Computed values

compound & case & theory & remark & result \\
\hline
2H-WS$_2$ (P63/mmc) with a substitutional Sb_S density of 3.7×10²⁰ cm⁻³ (1% of the S sublattice) & layered bulk crystal, periodic neutral dopants, pristine r2SCAN+rVV10 cell, no SOC & TASK on r2SCAN+rVV10 geometries & not checked against measurements & penetration of the Fermi level into the valence band of the impurity-free host with as many holes in a uniform negative background 0.279 eV \\
AlSb (F-43m) at 6.25% Zn occupancy of the Al site (1.1×10²¹ Zn atoms per cm³) & neutral dopants in a periodic supercell, lattice constants fixed at the undoped r2SCAN+rVV10 values, without SOC & DFT (r2SCAN) & not checked against measurements & penetration of the Fermi level into the valence band of the impurity-free host with as many holes in a uniform negative background 0.271 eV \\
InAlP$_2$ in space group P-4m2 doped to 1.4×10²¹ cm⁻³ with C on the P sublattice (6.25% of sites) & ordered alloy, neutral dopants in a periodic supercell, undoped r2SCAN lattice parameters, without SOC & DFT (r2SCAN) & not checked against measurements & penetration of the Fermi level into the valence band of the impurity-free host with as many holes in a uniform negative background 0.293 eV \\
AlP (F-43m) at 6.25% Mg occupancy of the Al site (1.5×10²¹ Mg atoms per cm³) & without spin-orbit coupling, periodic arrangement of neutral dopant atoms, undoped bulk r2SCAN cell dimensions & HSE06 on r2SCAN geometries & not checked against measurements & energy of the VBM above the Fermi level for the undoped host at the same hole concentration, assuming rigid bands 0.216 eV; density of states at the Fermi energy for a rigid-band model of the pristine host with equal hole density 1e+22 per eV per cm³ \\
InAlP$_2$ (P-4m2) doped with cadmium to 3.4×10²⁰ cm⁻³ (3.12% of the aluminum sites) & ordered alloy, neutral dopants in a periodic supercell, undoped r2SCAN lattice parameters, without SOC & TASK on r2SCAN geometries & not checked against measurements & energy of the VBM above the Fermi level for the undoped host at the same hole concentration, assuming rigid bands 0.155 eV; density of states at the Fermi energy for a rigid-band model of the pristine host with equal hole density 4.1e+21 per eV per cm³ \\
SiGe:Mg (F-43m, N_Mg = 7.3×10²⁰ cm⁻³, 3.12% of Si sites) & ordered alloy, neutral dopants in a periodic supercell, undoped r2SCAN lattice parameters, without SOC & DFT (r2SCAN) & not checked against measurements & energy of the VBM above the Fermi level for the undoped host at the same hole concentration, assuming rigid bands 0.451 eV; density of states at the Fermi energy for a rigid-band model of the pristine host with equal hole density 5.5e+21 per eV per cm³ \\
BAs (F-43m) with Ge on 1.56% of the As sites (5.7×10²⁰ cm⁻³) & periodic array of neutral dopants, at the undoped r2SCAN lattice, no spin-orbit coupling & LAK on r2SCAN geometries & not checked against measurements & energy of the VBM above the Fermi level for the undoped host at the same hole concentration, assuming rigid bands 0.249 eV; density of states at the Fermi energy for a rigid-band model of the pristine host with equal hole density 3.6e+21 per eV per cm³ \\
GaAs (F-43m) at 6.25% Hg occupancy of the Ga site (1.4×10²¹ Hg atoms per cm³) & without spin-orbit coupling, periodic arrangement of neutral dopant atoms, undoped bulk r2SCAN cell dimensions & DFT (r2SCAN) & not checked against measurements & E$_V$ − E$_F$ 0.301 eV; Fermi level position below the conduction band minimum 1.087 eV \\
GaAs:Mn (F-43m, N_Mn = 6.9×10²⁰ cm⁻³, 3.12% of Ga sites) & neutral dopants in a periodic supercell, lattice constants fixed at the undoped r2SCAN values, -43m site symmetry, without SOC & TASK on r2SCAN geometries & not checked against measurements & penetration of the Fermi level into the valence band of the impurity-free host with as many holes in a uniform negative background 0.235 eV \\
BP:C (F-43m, N_C = 6.7×10²⁰ cm⁻³, 1.56% of P sites) & without spin-orbit coupling, periodic arrangement of neutral dopant atoms, undoped bulk r2SCAN cell dimensions & LAK on r2SCAN geometries & not checked against measurements & energy of the VBM above the Fermi level for the undoped host at the same hole concentration, assuming rigid bands 0.231 eV; density of states at the Fermi energy for a rigid-band model of the pristine host with equal hole density 4.5e+21 per eV per cm³ \\
GaAlAs$_2$ (P-4m2) doped with beryllium to 3.4×10²⁰ cm⁻³ (3.12% of the gallium sites) & ordered alloy, neutral dopants in a periodic supercell, undoped r2SCAN lattice parameters, without SOC & TASK on r2SCAN geometries & not checked against measurements & E$_V$ − E$_F$ 0.122 eV; Fermi level position below the conduction band minimum 2.119 eV \\
InAlP$_2$ (space group P-4m2) with 12.5% of the Al atoms replaced by Zn (1.4×10²¹ cm⁻³) & ordered alloy, neutral dopants in a periodic supercell, undoped r2SCAN lattice parameters, without SOC & LAK on r2SCAN geometries & not checked against measurements & energy of the VBM above the Fermi level for the undoped host at the same hole concentration, assuming rigid bands 0.282 eV; density of states at the Fermi energy for a rigid-band model of the pristine host with equal hole density 9.7e+21 per eV per cm³ \\
InAlP$_2$ (space group P-4m2) with 12.5% of the In atoms replaced by Be (1.4×10²¹ cm⁻³) & ordered alloy, neutral dopants in a periodic supercell, undoped r2SCAN lattice parameters, without SOC & HSE06 on r2SCAN geometries & not checked against measurements & penetration of the Fermi level into the valence band of the impurity-free host with as many holes in a uniform negative background 0.317 eV \\
Si$_3$Ge (P-4m2) doped with indium to 1.9×10²⁰ cm⁻³ (0.521% of the silicon sites) & ordered alloy, periodic neutral dopants, site beside 2 Si and 2 Ge, undoped r2SCAN lattice, site symmetry mm2, no SOC & DFT (r2SCAN) & not checked against measurements; another form is close in energy, and other methods may prefer it & energy of the VBM above the Fermi level for the undoped host at the same hole concentration, assuming rigid bands 0.124 eV; density of states at the Fermi energy for a rigid-band model of the pristine host with equal hole density 2.6e+21 per eV per cm³ \\
AlSb:Be (F-43m, N_Be = 5.4×10²⁰ cm⁻³, 3.12% of Al sites) & neutral dopants in a periodic supercell, lattice constants fixed at the undoped r2SCAN+rVV10 values, without SOC & LAK on r2SCAN geometries & not checked against measurements & energy of the VBM above the Fermi level for the undoped host at the same hole concentration, assuming rigid bands 0.180 eV; density of states at the Fermi energy for a rigid-band model of the pristine host with equal hole density 4.5e+21 per eV per cm³ \\
InAlP2 (P-4m2) with Be on 6.25% of the Al sites (6.8×10²⁰ cm⁻³) & ordered alloy, periodic array of neutral dopants, at the undoped r2SCAN lattice, no spin-orbit coupling & TASK on r2SCAN geometries & not checked against measurements & E$_V$ − E$_F$ 0.216 eV; Fermi level position below the conduction band minimum 2.777 eV \\